According to PET-MAD-S 1.6 (machine-learned potential), Hf<sub>2</sub>Si (dihafnium silicide) in I4/mcm, #140 has a lowest optical-branch frequency at the BZ center (negative for an imaginary mode) of 103.7 cm⁻¹. According to DFT-LDA, Ga<sub>2</sub>B<sub>2</sub>P<sub>3</sub>Sb in R3m, #160 has a mean atomic volume of 17.0 A^3/atom.